First-principles data

compound, case, theory, "R(H-As) in the transition-state geometry, new bond [Å]", TS bond length of the C–H bond that is cleaved [Å], "transition-state interatomic distance of the Ga–C bond broken in the reaction, smaller of two values [Å]", "R(Ga-C) in the transition-state geometry, longer of the two bonds broken [Å]", lower bound on the size of the imaginary frequency along the reaction coordinate at the TS [cm-1]
otherwise clean GaAs(001)-β2(2×4) surface, "reaction Ga(C2H5)2* → GaC2H5* + H* + C2H4(g) (β-hydride elimination; the group's β H atom goes to a surface As atom that is two bonds from its site) at a threefold atom at the trench's edge and the dimer atom that it bears (Ga-H and As-Ga(C2H5)2), in-plane supercell area 2.55 nm²", r2SCAN+rVV10, 1.61, 1.81, 2.25, 2.96, 600